Formula	Symmetry	Case	Theory	Bader effective charge of an individual Hf atom at a distance of 3.6 Å from the defect center [e]	Bader effective charge of an individual O atom at a distance of 3.7 Å from the defect center [e]	Bader effective charge of an individual O atom at a distance of 4.0 Å from the defect center [e]	Bader effective charge of an individual Hf atom at a distance of 5.4 Å from the defect center [e]
monoclinic HfO2	P21/c	Zr on Hf's site next to interstitial F, charge -1	r²SCAN	2.63	-1.35	-1.27	2.64